First-principles data

Task: estimate the PBEsol result for Al4Ga3InP6As2 [Cm] (remark: doubtful: it includes the strain energy of another functional's geometry).
Answer: E_mix (ref. Ga2Al2P3As and In2Al2P3As, both Amm2) 6.150 meV/atom